Computed values

At the DFT-r2SCAN level, CuNi3O4 (space group Pm-3m) shows a magnetic moment of 0.00 Bohr magnetons per atom. According to DFT-r2SCAN, ScNi4B (space group P6/mmm) (partner: Cu(111)) has a r2SCAN work of adhesion to Cu(111) of 3.40 J/m2. According to r2SCANh, Be2CoS3 (space group I-4m2) has a calculated E_g^dir of 2.54 eV and a theoretical density of 3.04 g/cm3. According to r2SCAN+U+rVV10, MnCl (space group Pm-3m) has a misfit strain for the best symmetry-preserving match to ZnO(0001) of 1.1 %, a minimum matching area on ZnO(0001) within 2% lattice mismatch of 12 Å², an epitaxial strain on Ni(001) (best simple symmetry-preserving lattice match) of 1.1 % and an epitaxial strain on ZnO(0001) (best simple match) of 1.1 %. According to DFT-r2SCAN, NaMgFeAs2 (space group P3m1) has a theoretical density of 3.81 g/cm3, an energy above the convex hull of competing phases of 107 meV per atom and a cohesive energy E_c of 3.05 eV atom⁻¹. According to DFT-PBE, La2Co15Br2 (space group P-3) has a maximum atomic magnetic moment μ_max of 1.72 μ_B, a net magnetization of 0.81 T, a magnitude of the spin polarization at the Fermi level of 67 % and an energy by which FM order is favored over the best competing order of 39 meV per magnetic atom. At the DFT-r2SCAN level, LaCrTeO6 (space group P312) shows an epitaxial strain on Ni(111) (best simple symmetry-preserving lattice match) of 4.8 %. At the DFT-r2SCAN level, ZnTh(BO3)2 (space group P-4n2) shows an average volume per atom of 12.5 A^3/atom. According to DFT-r2SCAN, Mn4Ni5Be (space group P4/mmm) has a magnetic moment of 0.00 Bohr magnetons per atom. According to DFT-r2SCAN, Mn4Co7Si4 (space group P-43m) has an ε_misfit on Si(111) (best match with symmetry retained) of 1.8 %, a minimal coincident interface area (MCIA) with Si(111) at 2% tolerance of 51 Å², an epitaxial strain on Si(111) (best simple symmetry-preserving lattice match) of 1.8 % and an epitaxial strain on Si(111) (best simple match) of 1.8 %. According to DFT-r2SCAN, LaCoO2F (space group P4/mmm) has a theoretical density of 6.77 g/cm3, an energy above the convex hull of competing phases of 323 meV per atom and a cohesive energy E_c of 5.69 eV atom⁻¹. According to DFT-r2SCAN, BaLaMgO2(BO3) (space group P4bm) has a magnetic moment of 0.00 Bohr magnetons per atom. According to DFT-r2SCAN, CrO (space group P42/mmc) has a magnetic moment of 0.00 Bohr magnetons per atom. According to DFT-r2SCAN, BaCoS2 (space group Pmmn) has a formation energy per atom of -1.41 eV atom⁻¹. According to DFT-HSE06, BaSr2SiO5 (space group I4/mcm) has a calculated E_g^dir of 5.43 eV. According to DFT-r2SCAN, Mo2Ni3Si Laves phase (remark: the magnetic order is undecided) has a magnetic moment of 0.24 Bohr magnetons per atom.